DFT results

At the HISS level, a near-interfacial O vacancy in the am-Al2O3/ZnO(11-20) heterostructure (in ZnO, 3.9 Å from interface 2, bonded to 4 Zn atoms) (remark: one site in one model; a metastable level in HSE06; the same calculation in HSE06 missed its lab check) shows a transition level above valence band of ZnO (+2/+1) of 2.55 eV and a transition level above valence band of ZnO (+1/0) of 2.06 eV.